Computed values

formula  space group  functional  modulus of rigidity (G) [GPa]  elastic modulus (E) [GPa]
tetragonal La2Cu2In  P4/mbm  r²SCAN  21  57
tetragonal LaAu2Si2  I4/mmm  r²SCAN  55  144
WIn15Sb8P8  C2  r²SCAN+rVV10  26  68
orthorhombic Cs2Pd3S4  Fmmm  r²SCAN  11  28
orthorhombic TaNiB  Cmcm  r²SCAN+rVV10  168  421
tetragonal CoRu6Ga  P4/mmm  r²SCAN  115  302
NaPdH2  P4/mmm  r²SCAN  36  89
Y3TaN4  Cmmm  r²SCAN  151  365
CaPdIn  Pnma  r²SCAN  25  66
LiAsN2  Pna21  r²SCAN  78  190
hexagonal Fe3Ir  P63/mmc  r²SCAN  76  201
orthorhombic Ti3PtC  Cmcm  r²SCAN  86  225